First-principles data

K2PtCl6-type Rb2TiCl6 by MS1 -> ΔE_f -1.95 eV atom⁻¹ [expt.: formation enthalpy = -1767 kJ/mol]
orthorhombic Be2AsN3 (Cmc21) by PET-OMAD-S (machine-learned potential) (remark: without LO-TO splitting) -> ω_max(Γ) 823 cm⁻¹
tetragonal Sc4YN5 (I4/m) by GAM -> ΔE_f -1.21 eV atom⁻¹
cubic Ti6InGaN2 (Fm-3m) by PBEsol -> mean atomic volume 13.9 Å^3/atom
cubic Cs2NaGaF6 (Fm-3m) by B3LYP -> calculated smallest direct gap 8.402 eV
hexagonal SrPt3In2 (P6/mmm) by HSE06 -> mean atomic volume 21.0 Å^3/atom
orthorhombic CaZn2O3 (Immm) by PBEsol -> calculated smallest direct gap 1.916 eV
tetragonal Ca2Na2SeTeF2 (P4mm) by PBEsol (remark: doubtful) -> orientationally averaged effective hole mass (harmonic average) 0.652 mₑ